Calculated properties

We ran rMS-RPBEl on Sc$_{2}$Fe$_{2}$CoAl in C2/m and found that its mean density of states in a window of roughly ±0.4 eV centred on E$_{F}$ is 0.722 states/eV per atom, its spin polarization near the Fermi level is -14.20 % and its largest on-site spin moment is 1.881 μB. We ran PBEsol on HfZrRh$_{2}$Pd$_{2}$Ag$_{2}$ in Pmmm (superlattice, 1/1 stacking) and found that its formation enthalpy is -0.61 eV per atom. When Ag$_{2}$SnP$_{2}$ in P-3m1 is calculated with LDA, the mean density of states in a window of roughly ±0.4 eV centred on E$_{F}$ is 0.410 states/eV per atom. When orthorhombic NdCo2Cd in #51 is calculated with PET-OMat-S (machine-learned potential), the bulk modulus is 78 GPa. We ran PBEsol+D3(BJ) on Ba$_{2}$H$_{2}$O$_{2}$BrCl in P3m1 (superlattice, 2/2 stacking) and found that its formation enthalpy is -2.34 eV per atom. When Nb$_{2}$S$_{3}$ in P2$_{1}$/m is calculated with LDA (remark: doubtful: it includes the strain energy of another functional's geometry), the formation enthalpy is -1.29 eV per atom. When RuInSn in P4/nbm (superlattice, 2/2 stacking) is calculated with r2SCAN, the formation enthalpy is -0.13 eV per atom. We ran r2SCAN on LaCePt$_{8}$ in P4/nmm (superlattice, 2/2 stacking) and found that its reflectivity R(λ = 589 nm) is 59.02 %, its refractive index at 589 nm is 3.621, its extinction coefficient at 589 nm is 3.741, its refractive index at 193 nm is 1.307 and its extinction coefficient at 193 nm is 2.075.